Simulation summary

Formula & Symmetry & Method & Mean mobility of holes parallel to the strained plane at 300 K [cm²/(V s)] & Mobility of holes along the normal to the strained plane at T = 300 K [cm²/(V s)] \\
\hline
AlSiS & R-3m & PBEsol on HSE06 bands + SOC & 144.3 & 0.000 \\